formula  symmetry  theory  remark  energy of mixing from NbCo and NbIr in the Pnma structure [meV/atom]
Nb4CoIr3  #6  MACE-MPA-0 (machine-learned potential)  doubtful: the cell and its end members may not have kept one structure  12.62